Simulation summary

| compound | symmetry | theory | result | measured |
|---|---|---|---|---|
| AgCuPdO₂ | #2 | r²SCAN | largest atomic magnetic moment 0.56 μ_B; net magnetization 0.00 T; modulus of the electron spin polarization P(EF) 0.00 %; ferromagnetic stabilization energy relative to the lowest competing magnetic order -29.5 meV per magnetic atom | - |
| LiBaSr2Sc2GaAs2O5 | I-4m2 | r2SCAN, without spin-orbit coupling, over all directions | electron band mass 0.43 m_0 | - |
| CsFeO2 | Cmce | r2SCAN+U | total magnetic moment per atom 0.00 Bohr magnetons per atom | - |
| BaMoO₃ | #123 | r2SCAN+U | shear modulus of elasticity 98 GPa; Young's modulus 248 GPa | BaMoO3 (cubic perovskite, Pm-3m): shear modulus 94 GPa |